Computed values

Formula  Space group  Method  Remark  Result
PtSn2Ti2S10  P-3m1  rVV10  without LO-TO splitting  highest phonon wavenumber at q = 0 (without LO–TO splitting) 356 1/cm
Cs2SI2Cl2Br2  Fmmm  DFT-PBEsol  -  volume per atom 33 A^3/atom
Na2HPS4  P1  DFT-r2SCAN  -  speed of sound (shear waves, polycrystal) 1.807 km s⁻¹; elastic Debye temperature θ_D 211.9 K
Zn2PdRh  P4/mmm  DFT-PBEsol  -  C33 244.4 GPa; C44 108.1 GPa; orientationally averaged unscreened plasma frequency 5.484 eV; ω_p (basal plane) 5.598 eV; free-carrier plasma energy in the c direction 5.249 eV; (ρλ)_avg over directions 14.43 10⁻¹⁶ Ω m²